Formula, Space group, Theory, Result
C9H13ClN2O6, "P21, monoclinic", r2SCAN+rVV10, H–Cl nearest-neighbor distance 2.06 angstrom
Ir6NbZr, "P4/mmm, tetragonal", r²SCAN, Ir–Ir nearest-neighbor distance 2.74 angstrom; Nb–Ir nearest-neighbor distance 2.74 angstrom; Zr–Ir nearest-neighbor distance 2.78 angstrom